Calculated properties

Q: What does LAK on r²SCAN geometries give for cadmium-doped InAlP2 (P-4m2) containing 6.8×10²⁰ cm⁻³ of substitutional Cd_Al (6.25% of that sublattice) (ordered alloy, neutral dopants in a periodic supercell, undoped r2SCAN lattice parameters, without SOC) (remark: not checked against measurements)?
A: The unfolded spectral weight at the Fermi level is 69 %, the Cd-derived fraction of the band at the Fermi level E_F is 4.8 % and the projected weight of the undoped band on the atom to be replaced, at the Fermi surface is 0.4 %.

Task: estimate the LAK on r²SCAN geometries result for Si-site-doped SiGe (F-43m) with 3.7×10²⁰ Be atoms per cm³ (1.56% of that sublattice) (ordered alloy, neutral dopants in a periodic supercell, undoped r2SCAN lattice parameters, without SOC) (remark: not checked against measurements).
Answer: unfolded spectral weight at the Fermi level 69 %, Be-derived fraction of the band at the Fermi level E_F 4.5 % and projected weight of the undoped band on the atom to be replaced, at the Fermi surface 0.6 %